Formula  Symmetry  Case  Method  Bond distance r_Si–C (bond with the largest elongation, shear strain 17.5%) [Å]  Bond distance r_Si–C (bond with the largest elongation, shear strain 21%) [Å]  Bond distance r_Si–C (bond with the largest elongation, shear strain 24.5%) [Å]  Bond distance r_Si–C (bond with the largest elongation, shear strain 26.2%) [Å]  Bond distance r_Si–C (bond with the largest elongation, shear strain 26.7%) [Å]
SiC  P63mc, #186  6H, relaxed (pure) shear in the (0001)[1-100] system  r²SCAN  1.966  1.990  2.019  2.042  2.047